Simulation summary

Si6C5Ge (Cm, No. 8); PBE; density of states N(E) averaged over approximately E_F ± 0.4 eV 0.101 states/eV per atom